Simulation summary

Compound  Space group  Functional  Remark  Result
Cu₃TeO₃F₃  R3, #146  DFT (PBEsol)  doubtful: the cell is unstable against strain in DFT  elastic constant C11 120.3 GPa; elastic constant C12 151.5 GPa; elastic constant C13 72.30 GPa; elastic constant C33 109.0 GPa; elastic constant C44 -23.53 GPa
NiPtPdCu  F-43m  DFT (PBEsol)  doubtful: the cell is unstable against strain in DFT  elastic constant C11 196.5 GPa; elastic constant C12 224.8 GPa; elastic constant C44 130.2 GPa
CdZnSi₂O₆  P3m1, #156  MACE-MPA-0 (machine-learned potential)  -  elastic constant C11 -218.0 GPa; elastic constant C12 550.1 GPa; elastic constant C13 120.1 GPa; elastic constant C33 346.8 GPa; elastic constant C44 35.57 GPa
intermetallic FeCo₂Pb  Fm3̄m, #225  HISS  doubtful: the run may have ended in a false, metastable or unconverged electronic or spin state  elastic constant C11 -12.02 GPa; elastic constant C12 -43.05 GPa; elastic constant C44 57.35 GPa